DFT results

Task: estimate the DFT (LDA) result for HfTi5C4 (P3m1) (at 12 GPa).
Answer: calculated bandgap energy 0.0 eV

Task: estimate the rVV10 result for C₁₀H₇F₂N₃O (#2) (at 1.5 GPa) (remark: doubtful).
Answer: harmonic mean of the directional hole effective masses 1.926 m_e

Task: estimate the DFT-r2SCAN result for TiAu₄ (#87) (-2% biaxial strain in the (001) plane) (remark: doubtful: the average over energy may be far from the value at the Fermi level itself, and can even change the other way).
Answer: density of electronic states g(E) within roughly 0.2 eV on either side of the Fermi level 0.597 states/eV per atom

Q: What does MS2 give for NiAs-type aluminum phosphide (-0.75% biaxial strain in the (11-20) plane)?
A: The density of electronic states g(E) within roughly 0.2 eV on either side of the Fermi level is 0.112 states/eV per atom.

Task: estimate the r²SCAN+SOC result for W3Co2Al3 (P-62m) (+2.4% biaxial strain in the (11-20) plane).
Answer: density of electronic states g(E) within roughly 0.2 eV on either side of the Fermi level 0.623 states/eV per atom, E_strain 15.65 meV per atom and average in-plane stress (tensile positive) 7.398 GPa

Q: What does r²SCAN+D3(BJ) give for silver(II) fluoride (#64) (+1% biaxial strain in the (010) plane)?
A: The longest Ag–X distance (X = first-shell neighbor) is 2.086 Å and the strain component in the direction normal to (010) is -0.848 %.

Q: What does EAM (force field) give for Co₂Al (#194)?
A: The bulk modulus is 145 GPa.

Q: What does evGW0@r²SCAN give for Mg₂GaVO₆ (#146)?
A: The calculated minimum direct energy gap is 4.480 eV.